Calculated properties

Q: What does r²SCAN give for monoclinic Bi2PdAuO6 (P21/c)?
A: The hole mass (at 10° from a) is 2.7 m_e, the hole mass (along b) is 3.9 m_e and the hole mass (at 10° from the normal to the ab plane) is 8.6 m_e.

Q: What does r²SCAN give for trigonal RbBiZnF6 (P-31c)?
A: The hole mass (in the ab plane) is 6.3 m_e.

Task: estimate the r2SCAN+rVV10 result for KNaI2 (R-3m).
Answer: hole mass (in the ab plane) 2.3 m_e and hole mass (along c) 2.5 m_e

Q: What does r²SCAN give for orthorhombic Pb2PtO4 (Pbam)?
A: The hole mass (along c) is 1.5 m_e, the hole mass (along b) is 1.6 m_e and the hole mass (along a) is 2.6 m_e.

Q: What does r²SCAN give for orthorhombic Nd3Si2O8Cl (Pnma)?
A: The hole mass (along a) is 1.5 m_e and the hole mass (along c) is 3.7 m_e.

Q: What does r²SCAN give for monoclinic TlSc(SO4)2 (C2/m)?
A: The hole mass (along b) is 2.6 m_e, the hole mass (at 10° from [10−1]) is 6.1 m_e and the hole mass (at 8° from [101]) is 34 m_e.

Q: What does r²SCAN give for high-pressure hexagonal Li2CO3?
A: The hole mass (in the ab plane) is 1.7 m_e and the hole mass (along c) is 4.9 m_e.

Task: estimate the r²SCAN result for Ag2InAsS4 (P1).
Answer: hole mass (at 2° from a) 0.43 m_e, hole mass (at 10° from [011]) 2.8 m_e and hole mass (at 11° from [11−1]) 4.4 m_e

Task: estimate the r2SCAN+rVV10 result for triclinic KCuI2Br6 (P-1).
Answer: hole mass (at 13° from the normal to the ac plane) 1.2 m_e, hole mass (at 9° from the normal to the ab plane) 4.7 m_e and hole mass (at 10° from a) 6.9 m_e

Q: What does r2SCAN+rVV10 give for tetragonal CdS (I4/m)?
A: The hole mass (in the ab plane) is 2.7 m_e and the hole mass (along c) is 0.35 m_e.
Measurements on CdS (P63mc) find a hole mass of 0.7 m_e (in the basal plane). Measurements on CdS (wurtzite, P63mc) find a hole mass of 0.81 m_e (along c, B valence band).

Task: estimate the r²SCAN result for tetragonal Fr2MnH5 (I4mm).
Answer: hole mass (in the ab plane) 15 m_e and hole mass (along c) 5.9 m_e

Task: estimate the r2SCAN+rVV10 result for monoclinic C7H6S4 (P21/c).
Answer: hole mass (along b) 2.8 m_e, hole mass (at 4° from the normal to the bc plane) 4.0 m_e and hole mass (at 4° from c) 8.7 m_e

Q: What does r2SCAN+rVV10 give for monoclinic Hg2PaBr4 (C2/m)?
A: The hole mass (normal to the ab plane) is 0.71 m_e, the hole mass (along a) is 3.3 m_e and the hole mass (along b) is 3.7 m_e.

Task: estimate the r²SCAN result for monoclinic K2RuF5 (C2/m).
Answer: hole mass (along b) 12 m_e and hole mass (along a) 47 m_e

Task: estimate the r²SCAN result for monoclinic BaGaTaO5 (C2/c).
Answer: hole mass (at 6° from [101]) 2.6 m_e, hole mass (at 10° from [10−1]) 3.2 m_e and hole mass (along b) 7.4 m_e

Q: What does r²SCAN give for tetragonal Li2NbVOs2Ge2 (P-4m2)?
A: The hole mass (in the ab plane) is 0.53 m_e and the hole mass (along c) is 0.42 m_e.

Task: estimate the r²SCAN result for tetragonal CaCu2O2 (I41/amd).
Answer: hole mass (in the ab plane) 1.3 m_e and hole mass (along c) 4.5 m_e

Q: What does r2SCAN+rVV10 give for monoclinic ErIBr2 (C2/m)?
A: The hole mass (at 3° from [101]) is 0.66 m_e, the hole mass (along b) is 1.9 m_e and the hole mass (at 2° from [10−1]) is 3.6 m_e.

Q: What does r²SCAN give for Li3Mg2SbO6 (C2/m)?
A: The hole mass (at 2° from the normal to the ab plane) is 1.3 m_e, the hole mass (at 2° from a) is 4.3 m_e and the hole mass (along b) is 6.8 m_e.

Task: estimate the r2SCAN+rVV10 result for triclinic AgBr4Cl (P-1).
Answer: hole mass (along a) 0.74 m_e, hole mass (at 17° from [011]) 17 m_e and hole mass (at 15° from [01−1]) 25 m_e

Task: estimate the r²SCAN result for CsBiPdF6 (Cm).
Answer: hole mass (along c) 2.0 m_e, hole mass (along b) 4.7 m_e and hole mass (normal to the bc plane) 8.0 m_e

Task: estimate the r2SCAN+rVV10 result for Pb4SBr6 (Cm).
Answer: hole mass (at 5° from a) 2.2 m_e, hole mass (along b) 4.2 m_e and hole mass (at 5° from the normal to the ab plane) 12 m_e

Task: estimate the r2SCAN+U+rVV10 result for monoclinic CaMn5Cl12 (C2/m).
Answer: hole mass (along b) 3.2 m_e and hole mass (along a) 3.2 m_e

Q: What does r2SCAN+rVV10 give for monoclinic K2MgHfSe4 (P2/m)?
A: The hole mass (along b) is 0.41 m_e, the hole mass (at 6° from a) is 1.3 m_e and the hole mass (at 6° from the normal to the ab plane) is 4.7 m_e.